- an O vacancy with added S near the interface of amorphous Al2O3 on amorphous In3GaZn2O8, 0.4 Å into the amorphous Al2O3 from interface 1: HSE06 hybrid DFT (remark: one site in one model; the passivant doesn't stay bonded at the defect; its depth differs with its charge; this method missed its lab check) +4/+2 CTL referenced to the VBM of amorphous In₃GaZn₂O₈ 1.49 eV
- oxygen vacancy near the a-HfO₂/a-In₃GaZn₂O₈ interface, 0.5 Å from interface 1 in a-In₃GaZn₂O₈, coordinated by 1 Ga, 1 Hf and 1 Zn: TASK (remark: one site in one model; a metastable level in HSE06; the glass itself may hold the carrier; the same calculation in HSE06 missed its lab check) +1/0 CTL referenced to the VBM of amorphous In₃GaZn₂O₈ 0.29 eV